Calculated properties

8H-silicon carbide, initial structure: P63mc by non-SCC DFTB (tight binding) → B$_{0}$ 198 GPa [measured: SiC (β, F-43m): bulk modulus = 220 GPa]
trigonal tellurium in P3$_{1}$21 by LDA → B$_{0}$ 40 GPa [measured: bulk modulus = 23 GPa (298 K)]
cubic CsMnF3 in Pm-3m, on the lattice of CsCdF3 by PBEsol → B$_{0}$ 42 GPa
BaCa3 in Fm-3m by MACE-MPA-0 (machine-learned potential) → B$_{0}$ 14 GPa
FeCo3PtNi3 in P4mm by PET-OMat-S (machine-learned potential) → B$_{0}$ 157 GPa
InGaS3 in C2/m by PBEsol → B$_{0}$ 63 GPa
TaRu$_{2}$Co in P4/mmm by PBEsol → B$_{0}$ 294 GPa
PtInAl in F$\bar{4}$3m by PBEsol → B$_{0}$ 124 GPa